Computed values

Task: estimate the r2SCAN+U result for Rb3Co2O5 in Cm.
Answer: density 3.41 g/cm³ and energy above competing phases 51 meV/atom

Q: What does DFT-r2SCAN give for trirutile NiSb2O6?
A: The density is 6.60 g/cm³, the energy above competing phases is -131 meV/atom and the cohesive energy is 4.50 eV/atom.

Task: estimate the DFT-r2SCAN result for trigonal MnCa2PCl3 in P3m1, trigonal.
Answer: density 2.52 g/cm³ and cohesive energy 4.19 eV/atom

Task: estimate the DFT-r2SCAN result for tetragonal MnLiAs in P4/nmm, tetragonal.
Answer: density 4.74 g/cm³, cohesive energy 3.15 eV/atom and states at Fermi level 0.113 per eV per atom
As measured, it has a density of 4.02 g/cm³ (LiMnP type, measured density).

Q: What does DFT-r2SCAN give for tetragonal InTlF4 in P4/mmm, tetragonal?
A: The density is 5.77 g/cm³, the energy above competing phases is 78 meV/atom and the cohesive energy is 3.81 eV/atom.

Task: estimate the DFT-r2SCAN result for monoclinic NbNa3O4 in P21, monoclinic.
Answer: density 3.23 g/cm³, energy above competing phases 77 meV/atom and cohesive energy 4.99 eV/atom
Experiment gives NbNa3O4 (cubic) a density of 3.83 g/cm³.

Task: estimate the DFT-r2SCAN result for YbCd2P2 in P-3m1.
Answer: density 7.00 g/cm³, energy above competing phases -56 meV/atom, cohesive energy 2.91 eV/atom and states at Fermi level 0.02 per eV per atom

Task: estimate the r2SCAN+D4 result for triclinic H2PO2Cl in P1, triclinic.
Answer: density 1.88 g/cm³

Task: estimate the DFT-r2SCAN result for hexagonal SnCuAc in P63/mmc, hexagonal.
Answer: density 8.27 g/cm³, energy above competing phases 14 meV/atom, cohesive energy 4.18 eV/atom and states at Fermi level 0.39 per eV per atom

Q: What does DFT-r2SCAN give for cubic BeCsPO4 in F-43m, cubic?
A: The density is 3.94 g/cm³, the energy above competing phases is 76 meV/atom and the cohesive energy is 5.37 eV/atom.

Task: estimate the DFT-PBE result for K3Cr4O8 in R-3m.
Answer: density 3.92 g/cm³, energy above competing phases 13 meV/atom, cohesive energy 4.79 eV/atom and states at Fermi level 0.40 per eV per atom

Task: estimate the DFT-r2SCAN result for triclinic AgLiF3 in P-1, triclinic.
Answer: density 4.37 g/cm³, energy above competing phases 51 meV/atom and cohesive energy 3.43 eV/atom